DFT results

formula; space group; system; method; result
In₇AlP₇As; Pm, no. 6; ε_biax = +1.5% in the (001) plane; PBEsol; "hole eff. mass (directional harmonic avg.) 0.129 m0; strain energy per atom 4.756 meV atom⁻¹; avg. in-plane stress (+ = tension) 2.011 GPa"
Zn₂SnGeO₆; R3, no. 146; +2% strain along the [0001] axis, no transverse cell relaxation; LDA; "hole eff. mass (directional harmonic avg.) 2.207 m0; strain energy per atom 2.974 meV atom⁻¹; axial stress under uniaxial loading (tensile positive) 4.824 GPa"